DFT results

crystal & system & method & remark & result \\
\hline
polar Pca2₁ ZrO$_{2}$ with cation-site Al and anion-site F fractions of 12.5% and 6.25% respectively & σ = 0, single SQS configuration, Zr$_{28}$Al$_{4}$O$_{60}$F$_{4}$ & GGA-PBEsol & not checked against measurements; the polar phase is strongly distorted; a more distorted form of the stress-free polar phase is lower & theoretical energy gap (counting any defect levels) 4.04 eV \\
polar orthorhombic (Pca21) Hf0.5Zr0.5O2 with Y on 12.5% of the cation sites, Ge on 6.25% of the cation sites and compensating vacancies on 3.12% of the O sites & stress-free, one quasi-random Hf13Zr13Y4Ge2O62 cell & GGA-PBEsol & not checked against measurements & theoretical energy gap (counting any defect levels) 3.67 eV \\
La-doped rutile TiO$_{2}$ with 2 La replacing Ti and 1 O vacancy per 8 formula units & (001) film, biaxial strain ε = +2%, minimum-energy configuration among those sampled, P1 & DD-PBE0 on r²SCAN+rVV10 geometries & not checked against measurements; the rutile cell is partly reconstructed & theoretical energy gap 4.48 eV \\
B3-type Al$_{0.67}$Sc$_{0.33}$N with B at 16.7% cation-site occupancy & σ = 0, single SQS configuration, Al$_{24}$Sc$_{16}$B$_{8}$N$_{48}$ & r²SCAN+rVV10 & the same calculation in HSE06 missed its lab check & theoretical energy gap (counting any defect levels) 2.01 eV \\
Zr-doped Pca21 HfO$_{2}$, 75% of cation sites, with (010)-layered dopants occupying adjacent cation planes in sequence & stress: 0, cell: Zr$_{24}$Hf$_{8}$O$_{64}$, polarization reversal path: lowest found without constraints, formula units switched: 32 & HSE06 on r²SCAN+rVV10 geometries & - & theoretical energy gap (at the transition state) 5.80 eV \\
rutile TiO2 with 1 Y for Ti and 1 interstitial H in 8 formula units & lowest arrangement found, stress-free, space group P1 & r²SCAN+rVV10 & not checked against measurements & theoretical energy gap 2.60 eV \\
Zr-doped anatase TiO$_{2}$ (1 Zr replacing Ti per 16 f.u.) & sp. gr. P-4m2, zero applied stress & DD-PBE0 on r²SCAN+rVV10 geometries & not checked against measurements & theoretical energy gap 3.54 eV \\
polar orthorhombic (Pca21) HfO2 with uncompensated vacancies on 4.69% of the O sites & stress-free, Hf32O61 cell & HSE06 on r²SCAN+rVV10 geometries & not checked against measurements & theoretical energy gap (counting any defect levels) 1.79 eV \\
antipolar orthorhombic (Pbca) HfO2 with Sr on 3.12% of the cation sites and compensating vacancies on 1.56% of the O sites & clamped to the polar phase's (001) plane at +1% biaxial strain, in its own lowest orientation, one quasi-random Hf31SrO63 cell & r²SCAN+rVV10 & not checked against measurements & theoretical energy gap (counting any defect levels) 4.72 eV \\
tetragonal (P42/nmc) HfO2 with Sn on 6.25% of the cation sites & clamped to the polar phase's (111) plane at 0% biaxial strain, in its own lowest orientation, one quasi-random Hf30Sn2O64 cell & HSE06 on r²SCAN+rVV10 geometries & not checked against measurements; the tetragonal cell is distorted, and is tetragonal only on average & theoretical energy gap (counting any defect levels) 5.94 eV \\
wurtzite Al0.67Sc0.33N with B on 8.33% of the cation sites & (0001) film at 0% biaxial strain, one quasi-random Al28Sc16B4N48 cell & HSE06 on r²SCAN+rVV10 geometries & this method missed its lab check & theoretical energy gap (counting any defect levels) 3.64 eV \\
HfO$_{2}$ (Pbcn, SG 60) with cerium at 6.25% of cation sites & epitaxially strained to the (001) plane of the polar phase at -3% biaxial strain, in its own lowest-energy orientation, single Hf$_{30}$Ce$_{2}$O$_{64}$ SQS & HSE06 on r²SCAN+rVV10 geometries & not checked against measurements & theoretical energy gap (counting any defect levels) 4.29 eV \\
N-substituted m-phase Hf$_{0.5}$Zr$_{0.5}$O$_{2}$ (P21/c) with an anion-site N fraction of 9.38% and a compensating O-vacancy fraction of 4.69% & σ = 0, single SQS configuration, Hf$_{16}$Zr$_{16}$O$_{55}$N$_{6}$ & HSE06 on r²SCAN+rVV10 geometries & not checked against measurements & theoretical energy gap (counting any defect levels) 4.65 eV \\
h-BN-like ZnO with 8.33% Be substitution on the cation sublattice, layers constrained to be planar & σ = 0, single SQS configuration, Zn$_{44}$Be$_{4}$O$_{48}$ & r²SCAN & the same calculation in HSE06 missed its lab check & theoretical energy gap (counting any defect levels) 1.68 eV \\
a (001) superlattice of perovskite SrTiO3 and CaZrO3 & 1 and 1 cation planes in turn, stress-free, space group Pc & GGA-PBEsol & not checked against measurements & theoretical energy gap 2.86 eV \\
monoclinic (P21/c) Hf0.5Zr0.5O2 with Ca on 3.12% of the cation sites and compensating vacancies on 1.56% of the O sites & clamped to the polar phase's (111) plane at +2% biaxial strain, in its own lowest orientation, one quasi-random Zr16Hf15CaO63 cell & GGA-PBEsol & not checked against measurements & theoretical energy gap (counting any defect levels) 3.61 eV \\